First-principles data

| Crystal | Symmetry | Method | Remark | Result |
|---|---|---|---|---|
| MnCoRuSn | F-43m, no. 216 | r²SCAN | - | formation energy -0.1 eV atom⁻¹ |
| CdHSF | P6₃mc, no. 186 | r²SCAN+rVV10 | - | crystallographic density Dx 3.54 g/cm3; E_hull (compound itself excluded from the hull) 145 meV atom⁻¹; cohesive energy 2.99 eV atom⁻¹ |
| Al₄CON₂(213) slab | I-42m, no. 121 | r²SCAN | may be polar | E_surf 2.7 J/m² |
| KNbTeO₆ | P312, no. 149 | r²SCAN | - | calculated band gap 2.7 eV |